PET-MAD-S 1.6 (machine-learned potential) predicts that CuAlTi2O6 (R3) (-2.25% biaxial strain in the (0001) plane, other dimensions held) has an E(ε) − E(0) of 18.06 meV atom⁻¹ and a mean in-plane stress σ∥ (positive = tensile) of -13.64 GPa.

EAM (force field) gives TaW (#65) ((100) plane strained biaxially by -1.2%) an E(ε) − E(0) of 5.409 meV atom⁻¹ and a mean in-plane stress σ∥ (positive = tensile) of -4.298 GPa.

r2SCAN predicts that InAlGa2N3P (#6) ((001) plane strained biaxially by -3%) has an E(ε) − E(0) of 23.63 meV atom⁻¹ and a mean in-plane stress σ∥ (positive = tensile) of -8.984 GPa.

SevenNet-0 (machine-learned potential) gives SrRuO3 (I4/mcm) (-2.4% uniaxial strain along [100]) an E(ε) − E(0) of 2.847 meV atom⁻¹ and a σ_uniaxial (tensile > 0) of -3.041 GPa.

SevenNet-0 (machine-learned potential) gives Cd3Zn3Se2Te4 (#156) (ε_[1-100] = +2%, uniaxial) an E(ε) − E(0) of 1.390 meV atom⁻¹ and a σ_uniaxial (tensile > 0) of 0.734 GPa.

PET-MAD-S 1.6 (machine-learned potential) predicts that Ta3CN2 (#44) (shear strain of +2.25% between the [001] and [100] directions) has an E(ε) − E(0) of 3.447 meV atom⁻¹ and a shear stress of 4.102 GPa.

PET-OMat-S (machine-learned potential) gives ferroselite (iron diselenide) (ε_[010] = -1.2%, uniaxial) an E(ε) − E(0) of 2.044 meV atom⁻¹ and a σ_uniaxial (tensile > 0) of -3.341 GPa.

PW91 gives CuGaAsBr (I212121) (-2.25% uniaxial strain along [100]) an E(ε) − E(0) of 1.701 meV atom⁻¹ and a σ_uniaxial (tensile > 0) of -0.684 GPa.

PBEsol gives a two-dimensional (2D) nanosheet of Sb2SeTe2 (biaxial in-plane strain ε = -1%) an E(ε) − E(0) of 1.922 meV atom⁻¹ and an average in-plane stress (tensile positive) of -0.875 N/m.

PET-OMat-S (machine-learned potential) predicts that Ge11C (#156) ((0001) plane strained biaxially by +1.6%) has an E(ε) − E(0) of 5.020 meV atom⁻¹ and a mean in-plane stress σ∥ (positive = tensile) of 2.221 GPa.

r2SCAN+rVV10 predicts that In3GaSe3S (#156) (+2.4% biaxial (0001) strain at constant perpendicular cell length) has an E(ε) − E(0) of 9.816 meV atom⁻¹ and a mean in-plane stress σ∥ (positive = tensile) of 2.271 GPa.

PBE predicts that In3As2Sb (Imm2) (-3% uniaxial strain along [100]) has an E(ε) − E(0) of 5.850 meV atom⁻¹ and a σ_uniaxial (tensile > 0) of -1.981 GPa.

PBEsol gives α-quartz BeF2 (P3121) (+1.5% biaxial strain in the (0001) plane) an E(ε) − E(0) of -0.059 meV atom⁻¹ and a mean in-plane stress σ∥ (positive = tensile) of 0.674 GPa.

r2SCAN predicts that lanthanum oxide (La2O3) (#191) ((0001) plane strained biaxially by +1%) has an E(ε) − E(0) of 2.100 meV atom⁻¹ and a mean in-plane stress σ∥ (positive = tensile) of 1.691 GPa.

PBE predicts that CaMg2Sb2 (P-3m1) (+1% uniaxial strain along [11-20], other dimensions held) has an E(ε) − E(0) of 0.677 meV atom⁻¹ and a σ_uniaxial (tensile > 0) of 0.764 GPa.

PET-MAD-S 1.6+D3(BJ) (machine-learned potential) predicts that MgCdW2O8 (#3) (uniaxial [001] strain of +3.6%, laterally clamped) has an E(ε) − E(0) of 11.74 meV atom⁻¹ and a σ_uniaxial (tensile > 0) of 8.689 GPa.